First-principles data

monoclinic NbV$_{2}$Cr intermetallic [C2/m] was studied in RPA@r²SCAN (remark: doubtful: it includes the strain energy of another functional's geometry), where its energy of mixing from V3Cr and Nb3Cr in the Immm structure equals 24.57 meV/atom.